Simulation summary

CaAu in Cmcm, No. 63
functional: hybrid DFT (HSE06)
calculated energy band gap: 0.0 eV

AlTaO4 in P2/c
functional: LAK
calculated energy band gap: 4.4 eV

SnGeSi$_{2}$O$_{8}$ in Cmm2, No. 35
functional: hybrid DFT (HSE06)
calculated energy band gap: 4.4 eV

MgCd$_{2}$Zn$_{2}$O$_{5}$ in R3m, No. 160
functional: r2SCAN0
calculated energy band gap: 2.7 eV